Simulation summary

Within rev-vdW-DF2, the reaction Zn(C2H5)2* → Zn(C2H5)* + C2H5* on Ir(111) precovered with 6.8 Cl per nm² (1.03 nm² cell) (remark: this method missed its lab check on clean surfaces' barriers; an adsorbed state may be short-lived; it may split as it lands; the saddle is mainly another motion than the bond's breaking) is found to have an activation barrier relative to the adsorbed reactant of 0.02 eV.
the reaction Ru(tmm)(CO)3* → Ru(tmm)(CO)2* + CO* on Ru(10-15) precovered with 2.4 tmm per nm² (1.69 nm² cell, tmm: trimethylenemethane) was studied in rev-vdW-DF2 (remark: this method missed its lab check on clean surfaces' barriers; a ligand is bound by another atom than usual), where its activation barrier relative to the adsorbed reactant equals 0.05 eV.
the reaction Ru(chd)(CO)3* → Ru(CO)3* + chd* on Al-terminated RuAl(100) precovered with 6.2 CH3 per nm² (1.61 nm² cell, chd: 1,3-cyclohexadiene) was studied in RPBE//rev-vdW-DF2 (remark: DFT didn't follow the whole path; the reactant is unbound in this method, so this means little), where its activation barrier relative to the adsorbed reactant equals 2.30 eV.
the reaction Rh(C2H4)2(acac)* → Rh(CH3C(O)CHC(CH2)O)(C2H4)2* + H* on Rh(211) precovered with 4.5 Si per nm² (1.78 nm² cell, acac: acetylacetonate) was studied in optB88-vdW//rev-vdW-DF2 (remark: the same calculation in rev-vdW-DF2 missed its lab check on clean surfaces' barriers), where its activation barrier relative to the adsorbed reactant equals 0.72 eV and its transition-state energy referenced to the vapour-phase reactant equals -2.18 eV.
the reaction OH* → H* + O* on Co/Si-terminated CoSi2(110) was studied in rev-vdW-DF2 (remark: this method missed its lab check), where its activation barrier relative to the adsorbed reactant equals 0.83 eV.
the Mo–N(CH$_{3}$)$_{2}$ bond scission step Mo((CH$_{3}$)$_{3}$CN)2(N(CH$_{3}$)$_{2}$)2* → Mo((CH$_{3}$)$_{3}$CN)2(N(CH$_{3}$)$_{2}$)* + N(CH$_{3}$)$_{2}$* on an Mo(321) surface carrying 7.8 O atoms nm⁻² (1.67 nm² cell) was studied in r2SCAN+rVV10//rev-vdW-DF2 (remark: the same calculation in rev-vdW-DF2 missed its lab check on clean surfaces' barriers; the layer rearranges into a higher form than its reference, and a lower one may exist; it may split as it lands), where its activation barrier relative to the adsorbed reactant equals 0.59 eV.
the reaction Al(C2H5)2(Cp)* → Al(C2H5)(Cp)* + C2H5* on Al/Cu-terminated θ-CuAl2(101) was studied in rev-vdW-DF2 (remark: this method missed its lab check), where its activation barrier relative to the adsorbed reactant equals 0.43 eV and its transition-state energy referenced to the vapour-phase reactant equals -0.92 eV.